Computed values

Within r²SCAN+rVV10, sphalerite-structure ZnO:Mg (66.7 at.% of cations) (stress-free, one quasi-random Mg32Zn16O48 cell) is found to have an effective coordination number of zinc of 4.0, an average bond length of Zn of 1.977 Å, an effective coordination number of magnesium of 4.0, an average bond length of Mg of 1.965 Å, an effective coordination number of oxygen of 4.0 and an average bond length of O of 1.969 Å.